rhombohedral K2Sn2O3 (#155), ion: K, by: vacancy, directions: 1
functional: a learned potential (on structures that it relaxed and DFT didn't)
K vacancy migration barrier along the lowest-energy path (machine-learning potential): 1.03 eV